Al$_{12}$Cu$_{12}$Li$_{5}$ (#217); r2SCAN; root-mean-square Fermi velocity: 4.15 10⁵ m/s; plasma frequency along a: 3.42 eV; plasma frequency along b: 3.42 eV; plasma frequency along c: 3.42 eV
Nb2O3F3 (F-43m); r2SCAN; root-mean-square Fermi velocity: 0.86 10⁵ m/s
Au5Si3 (C2); r2SCAN; root-mean-square Fermi velocity: 4.62 10⁵ m/s; plasma frequency along a: 3.45 eV; plasma frequency along b: 2.86 eV; plasma frequency along c: 1.85 eV
MgAg2Sn (Fm-3m); r2SCAN; root-mean-square Fermi velocity: 8.91 10⁵ m/s; plasma frequency along a: 5.63 eV; plasma frequency along b: 5.63 eV; plasma frequency along c: 5.63 eV